Calculated properties

formula & symmetry & method & electronic DOS at the Fermi energy [per eV per atom] \\
\hline
orthorhombic Y3Pt3Zn & Cmcm & r2SCAN & 0.61 \\
monoclinic HgAs2Cl6 & C2/c & r²SCAN+rVV10 & 0.20 \\
hexagonal Sc6FeBi2 & P-62m & r2SCAN & 0.66 \\
Nb2NiB3 & Fmmm & r2SCAN & 0.18 \\
orthorhombic Sc6Cu2In & Immm & r2SCAN & 0.65 \\
BaRhZn2In & P4/mmm & r2SCAN & 0.48 \\
rhombohedral MgAuZnGa & R3m & r2SCAN & 0.26 \\
rhombohedral Sc2AgZn16 & R3m & r2SCAN & 0.29 \\
hexagonal La3Rh2Ga3 & P-62m & r2SCAN & 0.82 \\
monoclinic MgAgAu2Zn & P21/m & r2SCAN & 0.24 \\
cubic PtAgZn2 & Fm-3m & r2SCAN & 0.28 \\
Mg2Ga & P-62m & r2SCAN & 0.30 \\
trigonal Y4C & P-3m1 & r2SCAN & 0.67 \\
tetragonal Sc5RuIn4 & P4/mmm & r2SCAN & 0.53 \\
orthorhombic ordered TiGa0.5Al2.5 & Pbam & r2SCAN & 0.54 \\
La5RuIn2 & Pbam & r2SCAN & 0.91 \\
tetragonal Mg3Ge2 & P43212 & r2SCAN & 0.25 \\
Mg14AlSb & Amm2 & r2SCAN & 0.33 \\
orthorhombic Ba4Ir & Fdd2 & r2SCAN & 0.56 \\
tetragonal MnRu2Zn & P4/mmm & r2SCAN & 0.44 \\
orthorhombic Cs3GaSn4 & Pmmn & r2SCAN & 0.39 \\
Li4Ag4Al & I4/mmm & r2SCAN & 0.32 \\
Cs3Tl2I2Br5 & I4/mmm & r²SCAN+rVV10 & 0.22 \\
CsCl-type HoAu & - & r2SCAN & 0.46 \\
monoclinic Sc4GaPSe2 & P2/m & r2SCAN & 0.24 \\
rhombohedral Ca3Ni6PtB2 & R-3m & r2SCAN & 0.18 \\
ZrPd15Bi4 & P4/mmm & r2SCAN & 0.77 \\
tetragonal Mg3ZrAg2 & P4/mmm & r2SCAN & 0.43 \\
Hf2Mn7 & C2/m & r2SCAN & 0.82 \\
Ag2Nb3AsS6 & Amm2 & r2SCAN & 0.58 \\
tetragonal YZrGa & I4/mmm & r2SCAN & 0.81 \\
rhombohedral PuPtH6 & R-3m & r2SCAN & 0.24 \\